Calculated properties

crystal & system & functional & remark & distance of closest approach (at 3000 eV) [Å] \\
\hline
neon–germanium neutral-atom pair in isolation & collision: head-on, energy: CM frame, electronic state: lowest found & scalar-relativistic MP2 & not checked against measurements & 0.2819 \\